Computed values

IrGe2 [Fm-3m] | vdW-DF2 | calculated E_gap 0.00 eV
Ti4CrMoFe2 [P4/mmm] | MS-B86bl | calculated E_gap 0.00 eV
Fe13Ni [Amm2], +1.5% equibiaxial strain in (100), other strain components zero | PBEsol (remark: doubtful) | calculated E_gap 0.00 eV
Ca2PtO4 [Cmmm], at a pressure of 12 GPa | DD-PBE0 | calculated E_gap 3.70 eV
SrBiFeNbO6 [R3], biaxial ε∥ = -2.25%, (0001) plane | PBE0-1/3 | calculated E_gap 3.63 eV
barium digermanide (BaGe2) [P6/mmm] | rMS-RPBEl | calculated E_gap 0.00 eV [measured: BaGe2 (orthorhombic, Pnma): band gap 1.0 eV]
HoFe3Cu2 [P6/mmm] | BEEF-vdW | calculated E_gap 0.00 eV
Rb2LiAgBr2Cl2 [Pmm2] | CAM-B3LYP | calculated E_gap 6.63 eV
AsSbSeTe2 [C2], at 4 GPa | PBEsol | calculated E_gap 0.00 eV
BaFeTeO6 [P312] | M08-SO | calculated E_gap 5.93 eV
Cs3Na3Bi2 [P3m1] | r²SCAN-L (remark: doubtful: the gap is so narrow that the bands may be crossed or inverted) | calculated E_gap 0.02 eV
CaSnTeO6 [P312], +1% [1-100] uniaxial strain | mBJ | calculated E_gap 4.84 eV
IrGe4 [P3121], -4.5% biaxial strain in the (0001) plane | HSE06 | calculated E_gap 0.00 eV
HfTiFe3Sb2 [R3m] | HSE06 | calculated E_gap 1.73 eV
ordered Pb4CdSe0.5S2.5Te2 [Cm] | HISS | calculated E_gap 1.10 eV
Ca2Rh [I4/mcm] | OFR2 | calculated E_gap 0.00 eV